DFT results

Task: estimate the HSE06 result for a neutral aluminum vacancy (V(Al)) in orthorhombic gadolinium aluminate (Imma, #74) (40-atom cell, from the pure elements) (remark: doubtful: it includes the strain energy of another functional's geometry).
Answer: E_form 14.51 eV

Task: estimate the r²SCAN result for monoclinic Au3GaInSb (100) (P2_1/m, #11) (7.7 Å film) (remark: doubtful).
Answer: density of electronic states g(E) within roughly 0.2 eV on either side of the Fermi level 0.334 states/eV per atom

Q: What does r²SCAN give for tetragonal AgAsLi2Se4 (I-42m, #121)?
A: The electron effective mass m* is 0.43 mₑ.

Task: estimate the r²SCAN+SOC result for orthorhombic BNbW (001) (Cmcm, #63) (7.9 Å film).
Answer: surface energy 3.84 J m⁻²

Q: What does RS-DDH give for substitutional barium on the strontium site (Ba(Sr)) in rhombohedral Bi2O6PdSr (R3, #146) (1 in 4) (remark: doubtful: the cells may differ in a second way, such as a distortion that only some of them made, so their differences needn't come from the stated change)?
A: The computed widest DOS gap near the Fermi level EF is 2.177 eV and the computed E_gap (HOMO-LUMO) is 2.177 eV.

Task: estimate the LDA result for substitutional lead on the silicon site (Pb(Si)) in orthorhombic Pd5Si (Cmcm, #63) (1 in 6).
Answer: density of electronic states g(E) within roughly 0.4 eV on either side of the Fermi level 0.755 states/eV per atom

Q: What does PBEsol give for a (100) film of Rb2NbO3F (about 10 Å thick, with Cs for the outermost Rb)?
A: The CBM depth below vacuum is 3.17 eV.

Q: What does r²SCAN+SOC give for Te substituting for Zn in ilmenite-type ZnGeO3 (R-3) (1 in 8)?
A: The computed widest DOS gap near the Fermi level EF is 1.948 eV and the computed E_gap (HOMO-LUMO) is 0.624 eV.